Computed values

formula & case & method & remark & absolute vacuum-level difference between the two surfaces [eV] \\
\hline
a free-standing (100) film of 8 cation layers cut from tetragonal (P42/nmc) Hf0.5Zr0.5O2 & indexed on a 3.6 × 3.6 × 5.2 Å cell, Hf and Zr in alternate planes, with 1 HF taken up on each face per 37 Å² cell & r2SCAN on r2SCAN+rVV10 geometries & not checked against measurements; it may have no barrier to the lower form; sensitive to the arrangement of H; only metastable & 0.00 \\